Simulation summary

Calculations on iron(II) oxide (FeO) (space group C2/m, monoclinic) with r²SCAN+U yield a m*_DOS (electrons) of 0.35 m_0, a conduction band effective density of states N_c at room temperature of 5.3e+18 per cm³, a spacing of the two lowest conduction bands in the spin channel of the CBM of 1.24 eV, a m_h* of 7.3 m_0, a DOS effective mass m*_DOS (holes) of 20 m_0 and a hole effective density of states (Nv) at room temperature of 2.3e+21 per cm³.
Calculations on CsAgBrCl (space group P4/nmm) with r²SCAN+rVV10 yield a conduction-band effective mass parallel to the ab plane of 0.28 m_0 and an electron mass parallel to the c-axis of 0.42 m_0.
With r²SCAN+rVV10, we obtain for V2CSe2 (space group P-3m1, trigonal) an average partial charge on vanadium by Bader partitioning of 1.46 e, an average partial charge on carbon by Bader partitioning of -1.76 e and an average partial charge on selenium by Bader partitioning of -0.58 e.
Calculations on Mo5Sc (space group Cmmm, orthorhombic) with r2SCAN yield a V/N of 16.2 Å³ per atom.
Calculations on RhAlCa2O5 (space group Cmc21, orthorhombic) with r²SCAN with spin–orbit coupling yield a spin-orbit-induced spin splitting in the valence band of 9 meV, a valence-band spin-splitting strength α_v of 0.08 eV Å and a conduction-electron spin splitting of 4 meV.
Calculations on V2TlCsO6 (space group C2/c, monoclinic) with r2SCAN yield an E_hull of 6 meV per atom, a crystal binding energy relative to isolated atoms of 5.24 eV per atom, a density ρ of 4.64 g/cm^3 and a formation energy E_f calculated with spin–orbit coupling (SOC) of -2.308 eV per atom.
With r2SCAN, we obtain for MnPr2BaS5 (space group I4/mcm, tetragonal) a bulk modulus B_0 of 62 GPa.
With r²SCAN+rVV10, we obtain for Np2CeRb2S6 (space group C2/m, monoclinic) an effective hole mass parallel to b of 5.1 m_0 and a m_h* (∥ a) of 5.2 m_0.
With r2SCAN, we obtain for Zn2GeSe4 (space group I-42m, tetragonal) a bulk modulus B of 40.3 GPa.
Calculations on MgFeVP4O14 (space group P1, triclinic) with r²SCAN+U yield an average QTAIM atomic volume of Mg of 5.5 Å3, an average QTAIM atomic volume of Fe of 7.7 Å3, an average QTAIM atomic volume of V of 8.1 Å3, an average QTAIM atomic volume of P of 2.8 Å3 and an average QTAIM atomic volume of O of 15.8 Å3.
With r2SCAN, we obtain for AgSi2BO6 (space group C2/c) a zz component of the Ag electric-field-gradient tensor in its principal axis system of -14.7 ×10²¹ V/m², an EFG asymmetry (Ag) of 0.75, a zz component of the Si electric-field-gradient tensor in its principal axis system of -1.50 ×10²¹ V/m², an EFG asymmetry (Si) of 0.21, a zz component of the B electric-field-gradient tensor in its principal axis system of 0.35 ×10²¹ V/m² and an EFG asymmetry (B) of 0.78.
With r2SCAN, we obtain for Ca3Ni2PdPt6 (space group R-3m) a minimum Ni–Pt interatomic distance of 2.52 Å, a minimum Pd–Pt interatomic distance of 2.72 Å, a minimum Ca–Ni interatomic distance of 3.09 Å and a minimum Ca–Pt interatomic distance of 3.09 Å.